Computed values

At the SevenNet-0 (machine-learned potential) level, Zr₃Si₄C₇ [R3m] shows a volume of 13 Å^3/atom. At the SevenNet-0 (machine-learned potential) level, ScHfPt4Si2 [Amm2] shows a volume of 16 Å^3/atom.